Computed values

| Compound | Symmetry | Functional | Remark | Result |
|---|---|---|---|---|
| LiZn2AlTe4 | I-4 | r²SCAN+rVV10 | - | theoretical least direct gap 2.07 eV |
| NdNaSe2 | R-3m, no. 166 | r²SCAN+rVV10 | 4f moments left out | net magnetic moment 0.00 μB per atom |